Computed values

compound & symmetry & case & functional & remark & result \\
\hline
Ni5Ga6(001) surface & Immm & slab thickness = 17.8 Å & GGA-PBEsol & - & density of states within about 0.2 eV of the Fermi level 0.438 states/eV per atom \\
Hf4FeSi(110) surface & P4/mcc & slab thickness = 9.0 Å & r2SCAN+rVV10 & - & density of states within about 0.2 eV of the Fermi level 0.927 states/eV per atom \\
Mg2LaAu4Zn(11-20) surface & R-3m & slab thickness = 6.8 Å & HSE06 & - & density of states within about 0.2 eV of the Fermi level 0.521 states/eV per atom \\
La2RhSe & R-3m & (11-20) surface, 6.2 Å film & HSE06 & - & density of states within about 0.2 eV of the Fermi level 0.444 states/eV per atom \\
SrPdAgAs2(100) surface & P4/nmm & slab thickness = 8.8 Å & MS-B86bl & - & density of states within about 0.2 eV of the Fermi level 0.339 states/eV per atom \\
La3PdZn(100) surface & C2/m & slab thickness = 8.2 Å & r²SCAN & - & density of states within about 0.2 eV of the Fermi level 1.042 states/eV per atom \\
BaPdIn & P-62m & - & HISS & - & density of states within about 0.2 eV of the Fermi level 0.517 states/eV per atom \\
FePt2Au(11-20) surface & R-3m & slab thickness = 5.5 Å & HSE12s & - & density of states within about 0.2 eV of the Fermi level 0.263 states/eV per atom; spin polarisation near the Fermi level -26.05 %; largest spin moment on one atom 3.583 μB \\
Sc5Pt4Ga(110) surface & P4/mmm & slab thickness = 7.0 Å & HSE06 & doubtful & density of states within about 0.2 eV of the Fermi level 0.485 states/eV per atom \\
InAl8(100) surface & I4/mmm & slab thickness = 17.6 Å & r²SCAN & - & density of states within about 0.2 eV of the Fermi level 0.400 states/eV per atom \\
Ti3WAl2C2(11-20) surface & P3m1 & slab thickness = 7.5 Å & HSE03 & - & density of states within about 0.2 eV of the Fermi level 0.420 states/eV per atom \\
Ag8Sb(100) surface & I4/mmm & slab thickness = 8.7 Å & LDA & - & density of states within about 0.2 eV of the Fermi level 0.274 states/eV per atom \\
NbPd2(110) surface & I4/mmm & slab thickness = 9.4 Å & optB88-vdW & - & density of states within about 0.2 eV of the Fermi level 0.827 states/eV per atom \\
TaCu(100) surface & P4/nmm & slab thickness = 11.1 Å & vdW-DF3-opt1 & - & density of states within about 0.2 eV of the Fermi level 0.754 states/eV per atom \\
SrPdAl3(100) surface & I4mm & slab thickness = 8.7 Å & r2SCAN+rVV10 & doubtful & density of states within about 0.2 eV of the Fermi level 0.453 states/eV per atom \\
Y2CoSi2(010) surface & C2/m & slab thickness = 4.1 Å & HSE12 & - & density of states within about 0.2 eV of the Fermi level 0.321 states/eV per atom; spin polarisation near the Fermi level -13.44 %; largest spin moment on one atom 1.865 μB \\
TiRu2Pt2Al3 & P4mm & - & GGA-PBEsol & - & density of states within about 0.2 eV of the Fermi level 0.323 states/eV per atom; shear modulus (Hill average) 96.25 GPa; Young's modulus (Hill average) 251.3 GPa; elastic constant C11 310.4 GPa; elastic constant C12 191.8 GPa; elastic constant C13 135.2 GPa \\
W2Si(010) surface & Fddd & slab thickness = 4.2 Å & N12 & - & density of states within about 0.2 eV of the Fermi level 0.692 states/eV per atom \\
V5RuFe4 & P4/mmm & - & MS-B86bl & doubtful & density of states within about 0.2 eV of the Fermi level 1.019 states/eV per atom; spin polarisation near the Fermi level 40.61 %; largest spin moment on one atom 1.457 μB \\
Sc4FeAl3 & P4/mmm & - & GGA-PBEsol & - & density of states within about 0.2 eV of the Fermi level 0.364 states/eV per atom; shear modulus (Hill average) 53.52 GPa; Young's modulus (Hill average) 134.4 GPa; elastic constant C11 153.8 GPa; elastic constant C12 57.02 GPa; elastic constant C13 76.53 GPa \\
KZrTe2 & - & (11-20) film, about 8 Å thick (on the ordered crystal's own axes), with Na for the outermost K & HSEsol & - & density of states within about 0.2 eV of the Fermi level 0.419 states/eV per atom \\
SrLa2Ag(110) surface & P4mm & slab thickness = 8.0 Å & r²SCAN & - & density of states within about 0.2 eV of the Fermi level 1.161 states/eV per atom \\
CoCr2Se4 & C2/m & - & r2SCAN+rVV10 & - & density of states within about 0.2 eV of the Fermi level 0.381 states/eV per atom; spin polarisation near the Fermi level 46.08 %; largest spin moment on one atom 3.073 μB \\
Mg3Y3AgZn2(10-10) surface & P-62m & slab thickness = 6.5 Å & HSE06 & - & density of states within about 0.2 eV of the Fermi level 0.649 states/eV per atom \\